DFT results

Formula, Space group, Theory, Mean atomic volume [Å³ per atom]
Sr4Ga6O12S, No. 217, SCAN+rVV10, 19